Computed values

a Si dangling bond (backed by two O and one Si) near the interface of SiO2 on Si(110), 1.4 Å into the amorphous SiO2 from interface 1, total charge 0, reaction: among the atoms of Si• + H2S, a step that breaks S-H and forms Si-H
functional: hybrid DFT (HSE06)
remark: one path at one site in one model; a more direct path may be much lower; not checked against measurements
relative energy of the transition state (zero: separated neutral dangling bond and H2S gas molecule): 1.01 eV